Computed values

Within HISS, O on As's site near the interface of Al2O3 on As-terminated In0.5Ga0.5As(001) (4.4 Å into the In0.5Ga0.5As from interface 1, the upper As-terminated (001) face of In0.5Ga0.5As against Al2O3, at a site bonded to 2 Ga + 2 In, Fermi level at the VBM of In0.5Ga0.5As, against O2 molecules and grey As) (remark: one site in one model; includes a wider rearrangement of the stack; not checked against measurements) is found to have a formation energy (q = -1) of 0.55 eV.
Within optB88-vdW//rev-vdW-DF2, SiH2I adsorbed on Si-terminated CoSi2(111) precovered with 2.7 Me-amd per nm² (1.49 nm² cell, Me-amd: N,N'-dimethylacetamidinate) (remark: the same calculation in rev-vdW-DF2 missed its lab check on clean surfaces; an adsorbed state may be short-lived; the layer has a lower arrangement that the search missed) is found to have a formation energy (gas-phase references: SiH$_4$, HI, H$_2$) of -2.11 eV.
AlClF on the Al-terminated (110) surface of D0₂₃ ZrAl$_3$ was studied in RPBE//rev-vdW-DF2 (remark: the same calculation in rev-vdW-DF2 missed its lab check), where its E$_f$ (vs. Al(s), HCl(g), HF(g), H$_2$(g)) equals -3.15 eV.
one Cl atom replacing one O atom in amorphous In-Zn oxide (In:Zn atomic ratio 2:1) (site: O, original coordination: 2 Zn (2.07, 2.10 Å) + 2 In (2.17, 2.32 Å), Fermi level: CBM, reference states: ½Cl$_2$ and ½O$_2$) was studied in r²SCAN (remark: a learned potential made the glass; not checked against measurements; one site in one model), where its defect formation energy, q = +1 equals 0.27 eV.
Within optB88-vdW//rev-vdW-DF2, the Ir(CH$_2$CHCH)(CO)$_3$ adsorbate on Ir(100) (remark: the same calculation in rev-vdW-DF2 missed its lab check) is found to have an E$_f$ (vs. Ir(s), CH$_4$(g), H$_2$O(g), H$_2$(g)) of 4.60 eV.
Within r2SCAN+rVV10//rev-vdW-DF2, CH3CHOH adsorbed on Mo(110) precovered with 10.7 O per nm² (1.12 nm² cell) (remark: the same calculation in rev-vdW-DF2 missed its lab check on clean surfaces; the layer has a lower arrangement that the search missed) is found to have a formation energy (gas-phase references: CH$_4$, H$_2$O, H$_2$) of 1.14 eV.
Within optB88-vdW//rev-vdW-DF2, adsorbed SiOC(CF$_3$)(CHC(CF$_3$)(O)) on Rh(100) (remark: the same calculation in rev-vdW-DF2 missed its lab check) is found to have a ΔE$_{form}$ against gas-phase H$_2$O, CH$_4$, SiH$_4$, HF and H$_2$ of 5.73 eV.
Within rev-vdW-DF2, HfH(NH) adsorbed on Hf/N-terminated HfN(100) (remark: this method missed its lab check) is found to have a formation energy relative to Hf(s), NH$_3$(g) and H$_2$(g) of -1.12 eV.
a Ga vacancy near the interface of pseudomorphic In0.5Ga0.5As on InP(001) (2.3 Å into the In0.5Ga0.5As from interface 1, at a site bonded to 4 As, Fermi level at the VBM of In0.5Ga0.5As, against α-Ga) was studied in r²SCAN (remark: one site in one model; the defect moves or rebonds away from this site; not checked against measurements), where its formation energy (q = +3) equals 3.67 eV.
Within r2SCAN+rVV10//rev-vdW-DF2, C* on Si/Ti-terminated Ti$_5$Si$_3$(0001) (remark: the same calculation in rev-vdW-DF2 missed its lab check; run without spin, with rev-vdW-DF2's change with spin added; the program warned about an electronic state; an adsorbed atom has sunk below the surface) is found to have a ΔE$_{form}$ (ref. CH$_4$(g) and H$_2$(g)) of -1.35 eV.
Within HISS, N on O's site near the interface of amorphous SiO2 on amorphous InGaZnO4 (6.5 Å into the amorphous InGaZnO4 from interface 1, at a site bonded to 1 Ga + 1 In + 1 Zn, Fermi level at the VBM of amorphous InGaZnO4, against N2 molecules and O2 molecules) (remark: one site in one model; includes a wider rearrangement of the stack; not converged with the cell's size; an unsure charge correction; not checked against measurements) is found to have a formation energy (q = +4) of -7.03 eV and a formation energy (q = +3) of -3.58 eV.
Within rev-vdW-DF2, Al(dmap)Cl adsorbed on Al/Cu-terminated η2-CuAl(001) (axes b < c < a) (dmap: 1-dimethylamino-2-propoxide) (remark: this method missed its lab check) is found to have an E$_f$ vs. Al(s), CH$_4$(g), H$_2$O(g), NH$_3$(g), HCl(g) and H$_2$(g) of 0.10 eV.
Within r2SCAN+rVV10//rev-vdW-DF2, Al(CH$_2$CHCH$_2$)(ads) on Ni$_2$Al$_3$(10$\bar{1}$1) with Al termination (remark: the same calculation in rev-vdW-DF2 missed its lab check) is found to have a formation energy relative to Al(s), CH$_4$(g) and H$_2$(g) of 2.59 eV.
O-vacancy defect near the interface of an amorphous Y$_2$O$_3$ film on amorphous SiO$_2$ (1.3 Å from interface 1 on the amorphous Y$_2$O$_3$ side, bonded to 4 Y atoms, E$_F$ at the valence-band top of amorphous Y$_2$O$_3$, relative to molecular O$_2$) was studied in HISS (remark: one site in one model; not checked against measurements), where its formation energy (q = +1) equals 2.29 eV and its formation energy (q = 0) equals 7.10 eV.
C$_2$H$_5$ on a C54 TiSi$_2$(131) surface terminated by both Si and Ti atoms (indexed with a < b < c) was studied in rev-vdW-DF2 (remark: this method missed its lab check), where its ΔE$_{form}$ (ref. CH$_4$(g) and H$_2$(g)) equals 0.62 eV.
Within HISS, N on C's site near the interface of SiO2 on the polar faces of 4H-SiC (3.9 Å into the 4H-SiC from interface 1, the Si face, (0001), of 4H-SiC against SiO2, at a site bonded to 4 Si, Fermi level at the VBM of 4H-SiC, against N2 molecules and graphite) (remark: one site in one model; not checked against measurements) is found to have a formation energy (q = +1) of -2.85 eV and a formation energy (q = -1) of 4.36 eV.